First-principles data

With r2SCAN with spin–orbit coupling, we obtain for TaNiB [Cmcm] (r2SCAN structure, axes c < a < b) a specific Sharvin conductance, (001) plane of 0.464 ×10¹⁵ S/m², a specific Sharvin conductance, (100) plane of 0.543 ×10¹⁵ S/m², a specific Sharvin conductance, (010) plane of 0.223 ×10¹⁵ S/m², a specific Sharvin conductance, (110) plane of 0.533 ×10¹⁵ S/m², a specific Sharvin conductance, (101) plane of 0.507 ×10¹⁵ S/m² and a specific Sharvin conductance, (011) plane of 0.454 ×10¹⁵ S/m².
With rev-vdW-DF2, we obtain for MoCl2* → MoCl* + Cl* on the Si-terminated Mo3Si(110) surface a r(Mo···Cl) of the scissile bond in the transition structure of 4.00 angstrom, an abs(ν_imag) at the TS, rigid slab of 58 cm-1, a net Bader charge of the adsorbate at the transition state of -0.48 e and a ΔE_ZPE‡ for the forward reaction of -0.01 eV.
Calculations on nitrogen substituting for oxygen in amorphous indium zinc oxide with In:Zn = 1:1 (original O-site coordination: 1 Zn + 3 In at 1.97, 2.17, 2.17 and 2.22 Å, respectively) with r2SCAN (remark: a learned potential made the glass; not checked against measurements, and a related check on crystals missed; one site in one model; in a larger cell the conduction band may take its electrons) yield a charge-state transition level (+1/-1) referenced to the VBM of 0.42 eV.
With scalar-relativistic MP2, we obtain for the zirconium–antimony neutral-atom pair in isolation (zero of energy at infinitely separated atoms, lowest electronic state obtained) (remark: not checked against measurements) an interatomic potential at 0.9 Å of 374.5 eV, an interatomic potential at 1 Å of 243.5 eV, an interatomic potential at 1.1 Å of 162.9 eV, an interatomic potential at 1.2 Å of 110.4 eV, an interatomic potential at 1.3 Å of 74.47 eV and an interatomic potential at 1.4 Å of 50.07 eV.
With CCSD(T)//ωB97X-D3(BJ), we obtain for the reaction SiH3I(g) + SiH4(g) → Si2H6(g) + HI(g) (remark: not checked against measurements; its basis overbinds saddles with such heavy atoms, so the barrier is probably too low) an enthalpy of the singlet transition state relative to the separated reactants at 298 K of 221.2 kJ mol⁻¹.
Calculations on a stack of α-In2Se3-type Ga2Se3 (fourfold side down), α-In2Se3-type Ga2Se3 (fourfold side up) and α-In2Se3-type Ga2Se3 (fourfold side down) (bottom to top) in AbBcA BaCcB CaAbC stacking (sites labeled bottom to top, uppercase for anions and lowercase for cations) with LDA (remark: not checked against measurements; the LDA lacks long-range dispersion) yield an interlayer binding energy per interface of 9.85 meV/Å^2.
With B3LYP-D4/C-PCM, we obtain for the first transition state (TS1) in the aqueous reaction of F⁻ with SiH(GeH3)(SiH3)-GeH3 (SiGe model cluster, Si-Ge scission) (3 further explicit waters, etchant at 1 mol/L, associative path; at this point: Si-F forms) a Si–Ge distance to the leaving group of 2.499 angstrom, a modulus of the imaginary frequency ωi of 41 cm-1, a bond-forming Si–F distance of 2.043 angstrom and an angle of the bond being formed to the leaving-group bond of 176 deg.
With r2SCAN+rVV10, we obtain for the reaction HfCp2Cl2 → Hf(C5H5)2Cl* + Cl* (HfCp2Cl2 = dichlorobis(cyclopentadienyl)hafnium) on bare copper(111) (surface cell area 0.88 nm²) (remark: not checked against measurements) a reaction energy with the products still adsorbed, referenced to the separated reactants of -0.88 eV.
With CCSD(T)//ωB97X-D3(BJ), we obtain for the RhOCl + Cl⁻ channel of DEA to gaseous RhOCl2 (remark: not checked against measurements; some of this molecule's thresholds have a large triples correction) a thermodynamic energy threshold E_thr at 0 K of -0.64 eV.
Calculations on the coherent twin boundary through the cations on (111) in PbTe [Fm-3m] with LDA on r2SCAN geometries (remark: not checked against measurements) yield a fault energy per unit area of 202 mJ/m².
Calculations on the gas-phase reaction HfCpCl3 + SiCl(OSiH3)3 → HfCl4 + Si(OSiH3)3(cyclo[CHCHCHCHCH]) (second reactant: a molecular model of a chloride; surface modeled: silica) with r2SCAN-D4//ωB97X-D3(BJ) (remark: not checked against measurements) yield an enthalpy of the singlet transition state relative to the separated reactants at 298 K of 196.3 kJ mol⁻¹.
Calculations on the gas-phase protolysis Ir(MeCp)(chd) + HCl → Ir(chd)Cl + MeCpH (MeCpH: 1-methylcyclopentadiene, chd: 1,3-cyclohexadiene) with ωB97M-V//ωB97X-D3(BJ) (remark: this method missed its lab check on activation energies) yield an enthalpy of the singlet transition state relative to the separated reactants at 298 K of 117.5 kJ mol⁻¹.
With RPBE-D3//r2SCAN+rVV10, we obtain for the F2 adsorption complex on Si0.5Ge0.5(100)-(2x1) at an chlorine coverage of one atom per dimer atom (coverage 0.82 per nm², reacted: split into 2 × F (on Si), 1 F-F bond opened) (remark: not checked against measurements; one random arrangement of the alloy; other products may be lower) a reactive adsorption energy E_ads vs. gas-phase adsorbate (more negative = stronger binding) of -6.18 eV.
Calculations on dissociative ionization of gaseous BCl2(NSi2H6) by electron impact to give BCl2, rearranged NSi2H6⁺ and 2 outgoing electrons with r2SCAN-D4//ωB97X-D3(BJ) (remark: not checked against measurements) yield a thermodynamic energy threshold E_thr at 0 K of 11.43 eV.
With PBEsol, we obtain for a supported Ag_5 cluster on bare θ-TaN(0001), Ta-terminated (most stable three-dimensional or standing geometry) a shortest Ag-Ag distance in the cluster of 2.71 angstrom, a d_min(Ta_surf) of 2.78 angstrom, a Bader net charge on the supported cluster (positive = electron-deficient) of -1.48 e, a Hirshfeld-partitioned net spin moment on the supported cluster of 0.0 μ_B and an adhesion energy from a single-point free-cluster reference at the supported geometry (positive if bound) of 9.91 eV.
With a collision-limit estimate on CCSD(T)//PBE0-D3(BJ), we obtain for the gas-phase reaction W(CO)5 → W(CO)4 + CO (remark: not checked against measurements) a log10 k∞ (s⁻¹), upper bound, 200 °C of -1.1, a log10 k∞ (s⁻¹), upper bound, 300 °C of 2.3 and a log10 k∞ (s⁻¹), upper bound, 400 °C of 4.6.
Calculations on solid Ni(C4H7N2O2)2 (C4H7N2O2 has SMILES CC(=N[O-])C(C)=NO) (molecular crystal, space group C2/c) with rev-vdW-DF2 (remark: this method missed its lab check on differences between like compounds; probably too high, as the crystal has no thermal expansion or disorder; the crystal has an imaginary mode) yield an entropy of sublimation at 298 K and 1 bar of 220 J/(mol K).
Calculations on the reaction Si(CH3)3(N(C(CH3)(NCH(CH3)2))(CH(CH3)2))* → iPr-amd* + Si(CH3)3* on Co(0001) (iPr-amd: N,N'-diisopropylacetamidinate) with harmonic transition-state theory on RPBE//rev-vdW-DF2 (remark: the reactant is unbound in this method, so this means little) yield a 200 °C forward rate constant, log10(k/s⁻¹) of -21.1, a 300 °C forward rate constant, log10(k/s⁻¹) of -15.6 and a 400 °C forward rate constant, log10(k/s⁻¹) of -11.7.
Calculations on the gas-phase dissociative electron attachment e⁻ + MoH(CO)3 → Mo(CO)3⁻ + H with CCSD(T)//ωB97X-D3(BJ) (remark: not checked against measurements) yield a thermodynamic energy threshold E_thr at 0 K of 0.30 eV.
Calculations on N on Si's site next to a vacancy of Si in diamond cubic Si [Fd-3m] (charge 0, spin 1/2, about Cs symmetry) with DD-PBE0 on HSE06 geometries yield a net unpaired spin on all nitrogen atoms combined of 0.01 electrons and a net unpaired spin on all silicon atoms combined of 0.99 electrons.
Calculations on the jump of one host Si atom into a neighboring Si vacancy in NiSi [Pnma] (2.64 Å jump with fractional vector -0.36, -0.5, -0.17) with PBEsol + a wind-force scattering model (remark: the same calculation in r2SCAN missed its lab check; its sign is often wrong in transition metals) yield an electron-wind coefficient K = Z*_wind ρ for current along the jump (negative for a push along the electron flow) of -66 uOhm cm.
Calculations on gaseous FeF(CO) (name: carbonylfluoroiron) with ωB97M-V//ωB97X-D3(BJ) (remark: not a one-electron transition, so may not be a spectrum's first strong band) yield a cation relaxation energy (E_relaxed − E_neutral geometry) of -0.88 eV.
Calculations on a Ga atom (bonded to 4 O; 3.52 Å from the defect) at an O vacancy holding two H (charge 0; as one H on metal and a hydroxyl; the missing O was bonded to 3 In; nearest metals In at 2.0 Å, In at 2.1 Å, In at 2.3 Å, Zn at 3.0 Å and Zn at 3.2 Å) in amorphous form of InGaZnO4 with r2SCAN (remark: such values missed their lab check; a learned potential made the glass; it may ionize in a larger cell; includes a lasting rearrangement of the glass) yield a ⁷¹Ga quadrupole coupling constant (C_Q) of 26.3 MHz and a quadrupolar asymmetry parameter ηQ of 0.81.
With PBEsol ΔSCF on r2SCAN+rVV10 geometries, we obtain for a surface Ir atom (bonded to 9 Ir, and to O of the adsorbate; 1.2 Å below the adsorbate-free surface's top heavy atom; Ir-Ir 2.66 to 2.77 Å, Ir-adsorbate O 1.98 Å) beside reacted acetic acid (split into C2H3O (on Ir and O) and OH (on Ir)) on p(2×2)-O/Ir(111) (0.25 ML, fcc hollow) (0.98 nm⁻² coverage) (remark: other products may be lower) an Ir 4f7/2 core-electron binding energy (CEBE) from EF on a scale anchored to one measured line of 60.96 eV and a ΔBE(Ir 4f7/2) vs. the substrate peak of 0.15 eV.